Simulation summary

[a learned potential (on structures that it relaxed and DFT didn't)] CaNb3O6 (Immm), ion: Li, by: interstitial, directions: 1: MLIP migration barrier of interstitial Li along the lowest-energy path = 2.42 eV